Computed values

| formula | system | functional | remark | result |
|---|---|---|---|---|
| a regular Si-O bond near the interface of nitrided SiO2 on Si(001) | 0.9 Å into the amorphous SiO2 from interface 1, total charge 0, reaction: among the atoms of Si-O + HF, a step that breaks F-H and forms Si-F and O-H | r2SCAN+rVV10 | one path at one site in one model; not checked against measurements | ΔE$_{IS}$ vs. neutral site + HF(g) -0.42 eV; energy of the reaction-path end point relative to the neutral site and HF at infinite separation 0.58 eV |
| normal Si-N bond near the interface of a nitrided SiO$_2$ layer on the polar faces of 4H-SiC | 0.3 Å into the amorphous SiO2 from interface 1, the Si face, (0001), of 4H-SiC against nitrided SiO2, total charge 0, reaction: Si-N + HF → Si-F + H-N | r2SCAN+rVV10 | one path at one site in one model; an end point may not be fully relaxed; the path dips below its start; not checked against measurements | ΔE$_{IS}$ vs. neutral site + HF(g) 0.29 eV |
| intact Al–O bond close to the Al$_2$O$_3$/GaN(0001) interface | 1.1 Å into the amorphous Al2O3 from interface 2, the N face, (000-1), of GaN against Al2O3, total charge 0, reaction: among the atoms of Al-O + HF, a step that breaks Al-O and O-H and forms Al-O and O-H | RPBE | one path at one site in one model; not checked against measurements | ΔE$_{IS}$ vs. neutral site + HF(g) 1.03 eV; energy of the reaction-path end point relative to the neutral site and HF at infinite separation 1.40 eV |
| regular Hf-O bond in the near-interface region of HfO$_2$ on the (001) surface of Ge | 1.8 Å into the amorphous HfO2 from interface 1, the upper (001) face of Ge against HfO2, total charge 0, reaction: among the atoms of Hf-O + HF, a step that breaks O-Hf, O-Hf, O-Hf, O-Hf, Hf-O and O-H and forms O-Hf and O-H | RPBE | one path at one site in one model; not checked against measurements | ΔE$_{IS}$ vs. neutral site + HF(g) -0.84 eV; energy of the reaction-path end point relative to the neutral site and HF at infinite separation -1.23 eV |